Calculated properties

Formula; Space group; System; Method; Remark; Result
Sc2InN3; P-3m1; -; PET-OMat-S (machine-learned potential); -; bulk elastic modulus 180 GPa
AsGa4N2P; P3m1; +2.25% uniaxial strain along [0001], other dimensions held; DFT-PBE; -; "electronic density of states near the Fermi level (within about 0.2 eV) 0.093 states/eV per atom; energy difference ΔE with respect to the unstrained lattice 5.248 meV atom⁻¹; stress along the uniaxial loading direction (positive for tension) 4.313 GPa"
Ge2SiTa; P3m1; -; PET-OMat-S (machine-learned potential); without LO-TO splitting; highest Γ-point phonon frequency 353 1/cm
SrPbTi2O6 (strontium lead titanium oxide); P4/mmm; +0.5% biaxial strain in the (001) plane; DFT-r2SCAN; -; cell volume per atom 12 A^3/atom
Sc2YInO6 (scandium yttrium indium oxide); R3; -; DFT (LDA); doubtful; hole eff. mass (directional harmonic avg.) 2.616 m₀
NaAs; P4/mmm; -; DFT-PBEsol; -; cell volume per atom 20 A^3/atom
InGa2As3 (indium gallium arsenide); P3m1; -; rSCAN; -; theoretical minimum direct band gap 0.237 eV
ZrTiN2; P4/mmm; -; PET-OMAD-S (machine-learned potential); -; energy relative to the P-6m2 phase -46.01 meV atom⁻¹
TiHf2NbC4; C2/m; +1.6% biaxial strain in the (100) plane, other dimensions held; DFT-r2SCAN; -; "electronic density of states near the Fermi level (within about 0.2 eV) 0.218 states/eV per atom; energy difference ΔE with respect to the unstrained lattice 11.83 meV atom⁻¹; average in-plane normal stress (+ tensile, − compressive) 9.866 GPa"
Hg6SeTe5; Cmmm; on the lattice of Cd6SeTe5; DFT (LDA); -; theoretical band-gap energy 0.0 eV
BiAlO3 (bismuth aluminum oxide); R3m; -2.4% biaxial strain in the (0001) plane; HSE06@PBE; -; theoretical minimum direct band gap 3.990 eV
AsGaInSb; Pm; -4.5% biaxial strain in the (010) plane, other dimensions held; PET-MAD-S 1.6 (machine-learned potential); -; "energy difference ΔE with respect to the unstrained lattice 49.76 meV atom⁻¹; average in-plane normal stress (+ tensile, − compressive) -6.827 GPa"
Sn3TiS2Se6; P-3m1; -; DFT-r2SCAN; -; theoretical band-gap energy 0.3 eV
SnGe (tin germanide); P3m1; -; DFT-r2SCAN; -; bulk elastic modulus 53 GPa
Al2In2OS5; C2; +2% uniaxial strain along [100], other dimensions held; PET-OMAD-S+D3(BJ) (machine-learned potential); -; "energy difference ΔE with respect to the unstrained lattice 3.186 meV atom⁻¹; stress along the uniaxial loading direction (positive for tension) 2.876 GPa"
Ge2HfO8Sn; Cmm2; -2.4% biaxial strain in the (010) plane; SevenNet-l3i5 (machine-learned potential); -; "energy difference ΔE with respect to the unstrained lattice 23.16 meV atom⁻¹; average in-plane normal stress (+ tensile, − compressive) -14.57 GPa"